Computed values

CH₂CCHCCH* on Ir(100) by rev-vdW-DF2 => smallest bond length between C of the adsorbate and Ir of the surface 2.01 Å, maximum C–H bond distance in the adsorbate 1.10 Å, longest C-C bond length in the adsorbate 1.50 Å